{"compound": "MgLaPd2Zn", "space_group": "I-4m2", "system": "(100) surface, 6.0 Å film", "method": "SOGGA", "remark": "doubtful: it includes the strain energy of another functional's geometry", "E_surf [J m⁻²]": 1.24}
{"compound": "monoclinic PbGe2F6", "space_group": "C2/m", "system": "(010) surface, film thickness 13.9 Å", "method": "DFT-PBEsol", "E_surf [J m⁻²]": 0.03}
{"compound": "monoclinic Zr2NiCu", "space_group": "P2_1/m", "system": "(100) surface, film thickness 9.9 Å", "method": "vdW-DF3-opt2", "remark": "doubtful: it includes the strain energy of another functional's geometry", "E_surf [J m⁻²]": 2.15}
{"compound": "tetragonal EuCuOSe", "space_group": "P4/nmm", "system": "(100) surface, film thickness 7.8 Å", "method": "DFT-r2SCAN", "E_surf [J m⁻²]": 0.75}
{"compound": "monoclinic AlAsO4", "space_group": "P2_1", "system": "(100) surface, film thickness 13.3 Å", "method": "AM05", "remark": "doubtful: it includes the strain energy of another functional's geometry", "E_surf [J m⁻²]": 1.72}
{"compound": "hexagonal Mo2GaB", "space_group": "P6_3/mmc", "system": "(11-20) surface, film thickness 6.2 Å", "method": "DFT-r2SCAN", "E_surf [J m⁻²]": 2.93}
{"compound": "trigonal Pt2AgTe3", "space_group": "P-3m1", "system": "(0001) surface, film thickness 15.5 Å", "method": "r²SCAN+SOC", "remark": "doubtful: it includes the strain energy of another functional's geometry", "E_surf [J m⁻²]": 0.16}
{"compound": "tetragonal Rh2WO6", "space_group": "P4_2/mnm", "system": "(001) surface, film thickness 4.5 Å", "method": "DFT-r2SCAN", "E_surf [J m⁻²]": 2.10}
{"compound": "tetragonal Mg4Bi2N", "space_group": "I4/mmm", "system": "(100) surface, film thickness 8.7 Å", "method": "DFT-PBEsol", "E_surf [J m⁻²]": 0.69}
{"compound": "hexagonal CrRu3", "space_group": "P-6m2", "system": "(11-20) surface, film thickness 6.7 Å", "method": "r²SCAN+rVV10", "E_surf [J m⁻²]": 3.53}
{"compound": "Sr2Cu2CoO2S2", "space_group": "I4/mmm", "system": "(100) surface, 3.8 Å film", "method": "DFT-HSE06", "remark": "doubtful: it includes the strain energy of another functional's geometry", "E_surf [J m⁻²]": 0.60}
{"compound": "monoclinic Co2Ge3O8", "space_group": "C2/m", "system": "(100) surface, film thickness 14.3 Å", "method": "PET-OMat-S (machine-learned potential)", "E_surf [J m⁻²]": 0.47}
{"compound": "tetragonal MgLaPdSi2", "space_group": "I-4m2", "system": "(100) surface, film thickness 8.3 Å", "method": "DFT (LDA)", "remark": "doubtful: it includes the strain energy of another functional's geometry", "E_surf [J m⁻²]": 1.57}
{"compound": "KRh2P2", "space_group": "I4/mmm", "system": "(101) surface, 3.7 Å film", "method": "DFT-PBEsol", "E_surf [J m⁻²]": 1.15}
{"compound": "rhombohedral TaCo2Ni", "space_group": "R-3m", "system": "(0001) surface, film thickness 6.2 Å", "method": "LDA+SOC", "remark": "doubtful: it includes the strain energy of another functional's geometry", "E_surf [J m⁻²]": 3.36}
{"compound": "triclinic ScSeS", "space_group": "P-1", "system": "(100) surface, film thickness 14.9 Å", "method": "r²SCAN+SOC", "remark": "doubtful: it includes the strain energy of another functional's geometry", "E_surf [J m⁻²]": 0.69}